First-principles data

Task: estimate the DFT (r2SCAN) result for an O atom (bonded to 1 Ga and 3 Zn at 1.85 to 2.20 Å) in non-crystalline In–Ga–Zn oxide with [In]:[Ga]:[Zn] = 3:2:1 (pristine, quenched model 6) (remark: such values missed their lab check; a learned potential made the glass; the sign means little, as η is near 1).
Answer: ¹⁷O quadrupolar coupling constant C_Q -3.20 MHz and quadrupole asymmetry parameter η 0.93

Task: estimate the LAK on r2SCAN geometries result for an O atom (bonded to 3 In and 1 Zn; 3.23 Å from the defect) at an O vacancy (charge +2; the missing O was bonded to 1 In and 3 Zn; nearest metals Zn at 1.8 Å, Zn at 2.0 Å, In at 2.7 Å, Zn at 2.7 Å and In at 3.3 Å) in amorphous In-Zn oxide (In:Zn = 2:1) (remark: such values missed their lab check; a learned potential made the glass).
Answer: ¹⁷O quadrupolar coupling constant C_Q -2.62 MHz

Task: estimate the LAK on r2SCAN geometries result for an O atom (bonded to 1 Ga and 3 Zn; 3.82 Å from the defect) at an O vacancy (charge 0; the missing O was bonded to 1 Ga and 2 Zn; nearest metals Ga at 1.5 Å, Zn at 1.6 Å, Zn at 2.5 Å, Ga at 3.2 Å and Ga at 3.5 Å) in amorphous gallium-zinc oxide (5:1 Ga:Zn) (remark: such values missed their lab check; a learned potential made the glass).
Answer: ¹⁷O quadrupolar coupling constant C_Q 2.46 MHz

Task: estimate the HSE06 on r2SCAN geometries result for an O atom (bonded to 1 In and 3 Zn; 3.38 Å from the defect) at interstitial H (charge -1; as a hydroxyl; nearest metals Ga at 2.5 Å, Zn at 2.5 Å, Ga at 2.5 Å, Ga at 2.5 Å and Ga at 2.7 Å) in non-crystalline In–Ga–Zn oxide with [In]:[Ga]:[Zn] = 1:4:1 (remark: such values missed their lab check; a learned potential made the glass; metals trap two of the electrons, and in HSE06 such forms are almost never as stable as charge +1; includes a lasting rearrangement of the glass).
Answer: ¹⁷O quadrupolar coupling constant C_Q 2.11 MHz

Q: What does HSE06 on r2SCAN geometries give for an O atom (bonded to 4 Zn; 3.64 Å from the defect) at an O vacancy holding two H (charge +2; as one H on metal and a hydroxyl; the missing O was bonded to 2 Ga and 1 Zn; nearest metals Ga at 1.8 Å, Ga at 1.9 Å, Zn at 2.6 Å, Zn at 3.2 Å and Ga at 3.4 Å) in amorphous In-Ga-Zn oxide (In:Ga:Zn = 1:3:6) (remark: such values missed their lab check; a learned potential made the glass)?
A: The ¹⁷O quadrupolar coupling constant C_Q is 2.04 MHz.

Task: estimate the LAK on r2SCAN geometries result for an O atom (bonded to 1 Ga and 3 Zn; 3.03 Å from the defect) at an O vacancy (charge +2; the missing O was bonded to 1 Ga and 2 Zn; nearest metals Zn at 2.0 Å, Zn at 2.7 Å, Ga at 2.7 Å, Zn at 2.8 Å and Zn at 3.0 Å) in amorphous gallium-zinc oxide (1:5 Ga:Zn) (remark: such values missed their lab check; a learned potential made the glass; includes a lasting rearrangement of the glass).
Answer: ¹⁷O quadrupolar coupling constant C_Q 2.63 MHz

Task: estimate the DFT (r2SCAN) result for an O atom (bonded to 3 In and 1 Ga; 2.91 Å from the defect) at interstitial H (charge -1; as a hydroxyl; nearest metals Ga at 2.4 Å, In at 2.6 Å, Ga at 2.8 Å, In at 3.0 Å and In at 3.1 Å) in amorphous In-Ga oxide (In:Ga = 2:1) (remark: such values missed their lab check; a learned potential made the glass; metals trap two of the electrons, and in HSE06 such forms are almost never as stable as charge +1).
Answer: ¹⁷O quadrupolar coupling constant C_Q 3.87 MHz and quadrupole asymmetry parameter η 0.42

Q: What does DFT (r2SCAN) give for an O atom (bonded to 1 Ga and 2 Zn at 1.83 to 1.96 Å) in amorphous gallium-zinc oxide (1:2 Ga:Zn) (pristine, quenched model 3) (remark: such values missed their lab check; a learned potential made the glass)?
A: The ¹⁷O quadrupolar coupling constant C_Q is 4.41 MHz and the quadrupole asymmetry parameter η is 0.54.

Task: estimate the DFT (r2SCAN) result for an O atom (bonded to 1 In and 3 Zn; 3.48 Å from the defect) at an O vacancy holding one H (charge +1; as H on metal; the missing O was bonded to 1 In and 3 Zn; nearest metals In at 1.8 Å, Zn at 2.1 Å, Zn at 2.2 Å, Zn at 2.2 Å and In at 3.3 Å) in amorphous indium-zinc oxide (1:3 In:Zn) (remark: such values missed their lab check; a learned potential made the glass).
Answer: ¹⁷O quadrupolar coupling constant C_Q -2.38 MHz and quadrupole asymmetry parameter η 0.83

Q: What does HSE06 on r2SCAN geometries give for an O atom (bonded to 1 In and 2 Ga; 3.14 Å from the defect) at an O vacancy (charge 0; the missing O was bonded to 1 In and 2 Ga; nearest metals Ga at 1.3 Å, Ga at 1.4 Å, In at 2.6 Å, Ga at 3.3 Å and In at 3.7 Å) in amorphous indium-gallium oxide (1:5 In:Ga) (remark: such values missed their lab check; a learned potential made the glass)?
A: The ¹⁷O quadrupolar coupling constant C_Q is 4.24 MHz.

Task: estimate the LAK on r2SCAN geometries result for an O atom (bonded to 2 In and 2 Zn; 3.37 Å from the defect) at an O vacancy holding one H (charge -1; as H on metal; the missing O was bonded to 3 In; nearest metals In at 2.1 Å, In at 2.6 Å, In at 2.6 Å, Ga at 2.6 Å and Ga at 3.1 Å) in amorphous In-Ga-Zn oxide (In:Ga:Zn = 2:1:3) (remark: such values missed their lab check; a learned potential made the glass; the structure isn't a minimum in HSE06; it may ionize in a larger cell; metals trap two of the electrons, and in HSE06 such forms are almost never as stable as charge +1).
Answer: ¹⁷O quadrupolar coupling constant C_Q -1.78 MHz

Q: What does LAK on r2SCAN geometries give for an O atom (bonded to 1 In and 2 Ga; 2.33 Å from the defect) at interstitial H (charge -1; as a hydroxyl; nearest metals Zn at 2.3 Å, Ga at 2.5 Å, In at 2.7 Å, In at 3.0 Å and Ga at 3.1 Å) in non-crystalline In–Ga–Zn oxide with [In]:[Ga]:[Zn] = 2:3:1 (remark: such values missed their lab check; a learned potential made the glass; it may ionize in a larger cell; metals trap two of the electrons, and in HSE06 such forms are almost never as stable as charge +1; includes a lasting rearrangement of the glass)?
A: The ¹⁷O quadrupolar coupling constant C_Q is 5.18 MHz.

Task: estimate the HSE06 on r2SCAN geometries result for an O atom (bonded to 3 Ga; 3.65 Å from the defect) at interstitial H (charge +1; as a hydroxyl; nearest metals Ga at 2.4 Å, Ga at 2.5 Å, Ga at 2.8 Å, Ga at 3.0 Å and Ga at 3.1 Å) in a-Ga2O3 (remark: such values missed their lab check; a learned potential made the glass; includes a lasting rearrangement of the glass).
Answer: ¹⁷O quadrupolar coupling constant C_Q 5.20 MHz

Task: estimate the DFT (r2SCAN) result for an O atom (neighbours Ga at 1.85 Å (which has 4 O), In at 2.11 Å (6 O), In at 2.19 Å (4 O); 2.78 Å from the defect) at interstitial H (charge -1; as H on metal; nearest metals In at 1.8 Å, In at 1.9 Å, In at 3.1 Å, In at 3.3 Å and Ga at 3.4 Å) in amorphous In-Ga-Zn oxide (In:Ga:Zn = 3:1:1) (remark: such values missed their lab check; a learned potential made the glass; usually not the lowest form at this charge).
Answer: ¹⁷O quadrupolar coupling constant C_Q -4.47 MHz and quadrupole asymmetry parameter η 0.88

Task: estimate the DFT (r2SCAN) result for an O atom (bonded to 4 Zn; 3.15 Å from the defect) at an O vacancy holding two H (charge +2; as one H on metal and a hydroxyl; the missing O was bonded to 2 In and 2 Zn; nearest metals Zn at 1.9 Å, Zn at 1.9 Å, In at 2.6 Å, In at 2.9 Å and Zn at 3.3 Å) in amorphous indium-zinc oxide (1:5 In:Zn) (remark: such values missed their lab check; a learned potential made the glass; the sign means little, as η is near 1).
Answer: ¹⁷O quadrupolar coupling constant C_Q 2.25 MHz and quadrupole asymmetry parameter η 0.92

Task: estimate the LAK on r2SCAN geometries result for an O atom (bonded to 3 In; 3.18 Å from the defect) at an O vacancy holding one H (charge +1; as H on metal; the missing O was bonded to 1 In, 1 Ga and 1 Zn; nearest metals Ga at 1.8 Å, Zn at 2.0 Å, In at 2.2 Å, In at 3.3 Å and In at 3.7 Å) in non-crystalline In–Ga–Zn oxide with [In]:[Ga]:[Zn] = 10:1:1 (remark: such values missed their lab check; a learned potential made the glass; the structure isn't a minimum in HSE06; the sign means little, as η is near 1).
Answer: ¹⁷O quadrupolar coupling constant C_Q -4.08 MHz

Q: What does HSE06 on r2SCAN geometries give for an O atom (bonded to 2 Ga and 1 Zn; 3.46 Å from the defect) at interstitial H (charge +1; as a hydroxyl; nearest metals Zn at 2.2 Å, Zn at 2.5 Å, Ga at 2.7 Å, Zn at 2.7 Å and Ga at 2.8 Å) in amorphous gallium-zinc oxide (1:1 Ga:Zn) (remark: such values missed their lab check; a learned potential made the glass; includes a lasting rearrangement of the glass)?
A: The ¹⁷O quadrupolar coupling constant C_Q is 5.71 MHz.

Task: estimate the HSE06 on r2SCAN geometries result for an O atom (bonded to 2 Ga and 1 Zn; 3.18 Å from the defect) at interstitial H (charge -1; as H on metal; nearest metals Ga at 1.5 Å, Ga at 2.6 Å, Ga at 2.8 Å, Ga at 3.1 Å and Zn at 3.1 Å) in amorphous gallium-zinc oxide (2:1 Ga:Zn) (remark: such values missed their lab check; a learned potential made the glass; usually not the lowest form at this charge; includes a lasting rearrangement of the glass).
Answer: ¹⁷O quadrupolar coupling constant C_Q 4.62 MHz

Q: What does HSE06 on r2SCAN geometries give for an O atom (bonded to 4 In at 2.08 to 2.48 Å) in amorphous In-Ga oxide (In:Ga = 3:1) (defect-free, quenched sample 5) (remark: such values missed their lab check; a learned potential made the glass)?
A: The ¹⁷O quadrupolar coupling constant C_Q is 3.34 MHz.

Task: estimate the LAK on r2SCAN geometries result for an O atom (bonded to 4 In; 3.75 Å from the defect) at interstitial H (charge +1; as a hydroxyl; nearest metals In at 2.4 Å, In at 2.6 Å, Zn at 2.8 Å, In at 2.8 Å and In at 2.8 Å) in amorphous indium-zinc oxide (5:1 In:Zn) (remark: such values missed their lab check; a learned potential made the glass; the sign means little, as η is near 1).
Answer: ¹⁷O quadrupolar coupling constant C_Q -1.78 MHz

Q: What does HSE06 on r2SCAN geometries give for an O atom (bonded to 2 In and 2 Ga; 3.35 Å from the defect) at an O vacancy holding one H (charge -1; as H on metal; the missing O was bonded to 2 In and 2 Ga; nearest metals Ga at 2.3 Å, In at 2.3 Å, Ga at 2.5 Å, In at 2.7 Å and Ga at 2.8 Å) in amorphous indium-gallium oxide (1:1 In:Ga) (remark: such values missed their lab check; a learned potential made the glass; it may ionize in a larger cell; metals trap two of the electrons, and in HSE06 such forms are almost never as stable as charge +1)?
A: The ¹⁷O quadrupolar coupling constant C_Q is -3.49 MHz.

Q: What does HSE06 on r2SCAN geometries give for an O atom (bonded to 2 In and 1 Ga; 3.01 Å from the defect) at an O vacancy (charge +2; the missing O was bonded to 2 In and 1 Ga; nearest metals In at 1.6 Å, Ga at 2.6 Å, In at 2.6 Å, Ga at 3.1 Å and Ga at 3.6 Å) in amorphous indium-gallium oxide (1:2 In:Ga) (remark: such values missed their lab check; a learned potential made the glass; includes a lasting rearrangement of the glass)?
A: The ¹⁷O quadrupolar coupling constant C_Q is 6.63 MHz.

Q: What does DFT (r2SCAN) give for an O atom (bonded to 3 In at 2.07 to 2.23 Å) (the higher in coupling of 2 such) in a-In2O3 (pristine, quenched model 6) (remark: such values missed their lab check; a learned potential made the glass)?
A: The ¹⁷O quadrupolar coupling constant C_Q is 5.78 MHz and the quadrupole asymmetry parameter η is 0.08.

Task: estimate the LAK on r2SCAN geometries result for an O atom (bonded to 1 In and 3 Zn; 3.96 Å from the defect) at interstitial H (charge +1; as a hydroxyl; nearest metals Ga at 2.4 Å, In at 2.5 Å, In at 2.5 Å, Zn at 2.7 Å and Ga at 2.9 Å) in non-crystalline In–Ga–Zn oxide with [In]:[Ga]:[Zn] = 1:3:2 (remark: such values missed their lab check; a learned potential made the glass).
Answer: ¹⁷O quadrupolar coupling constant C_Q -2.34 MHz